{"compound": "CuNpSe2 (copper neptunium selenide)", "space_group": "#14", "method": "DFT (r2SCAN)", "electron effective mass [m_e]": 0.43}
{"compound": "Cs2Rb3ReO6", "space_group": "C2/m", "method": "DFT (r2SCAN)", "electron effective mass [m_e]": 0.95}